Compound & System & Theory & Remark & Surface excess energy per unit area relative to the parent crystal and gaseous O$_{2}$ at 0 K, averaged over both sides [J m-2] & Excess energy over the bulk monoclinic (P21/c) polymorph and free O$_{2}$ molecules at 0 K [meV per cation] & ΔE above the lowest-energy configuration found for the same film [meV per cation] \\
\hline
substrate-free Hf$_{0.5}$Zr$_{0.5}$O$_{2}$ film with a thickness of 8 cation layers, cut parallel to the (101) plane of the polar Pca21 crystal & c is the polar axis, cation planes alternate between Hf and Zr, top and bottom surfaces each carry 1 excess O as peroxide per cell (37 Å²) & r2SCAN+rVV10 & not checked against measurements; includes the effect of the field from its faces' net charge; it may have no barrier to the lower form; only metastable & 2.030 & 621.4 & 14 \\